Simulation summary

We ran r2SCAN on SnGeSTe (space group R3m) (+0.8% biaxial strain in the (0001) plane) and found that its total energy per atom referenced to zero strain is 0.854 meV atom⁻¹ and its average in-plane normal stress (+ tensile, − compressive) is 0.644 GPa.
We ran rSCAN on TiSi2C3 (space group P3m1) (+1% biaxial strain in the (10-10) plane, other dimensions held) and found that its total energy per atom referenced to zero strain is 3.453 meV atom⁻¹ and its average in-plane normal stress (+ tensile, − compressive) is 4.976 GPa.
We ran r2SCAN on Cd2Mg3S2Te3 (space group R3m) (+1% biaxial strain in the (0001) plane) and found that its total energy per atom referenced to zero strain is 1.449 meV atom⁻¹ and its average in-plane normal stress (+ tensile, − compressive) is 0.765 GPa.
When CdZn3Te4 (space group P-4m2) (+1.6% biaxial strain in the (001) plane) is calculated with SevenNet-0 (machine-learned potential), the total energy per atom referenced to zero strain is 1.975 meV atom⁻¹ and the average in-plane normal stress (+ tensile, − compressive) is 0.604 GPa.